m-ZrO2, Nb–vacancy defect pair (NbZr–VO), charge -1, spin 1, on the O site with 4 Zr at a mean 2.21 Å, about C1 symmetry, nucleus: Zr with 6 O at 2.01 to 2.32 Å, 3.3 Å from the atom with the most spin | HSE (remark: hardly checked against measurements for such a metal; the isotropic part lacks core polarization) | ⁹¹Zr dipolar hyperfine term T (A∥ = a_iso + 2T): 1.19 MHz